{"compound": "a W vacancy near the interface of amorphous Al2O3 on monolayer WSe2", "system": "3.2 Å into the monolayer WSe2 from interface 2, at a site bonded to 6 Se", "method": "HISS", "remark": "one site in one model; shallow levels aren't counted; includes a wider rearrangement of the stack; the carrier is trapped on other atoms nearby; a broken-symmetry spin state", "stable charge state with the Fermi level at the VBM of monolayer WSe2 [e]": 0.00, "lowest-energy charge state when the Fermi level is at the conduction band edge of the WSe2 monolayer [e]": -3}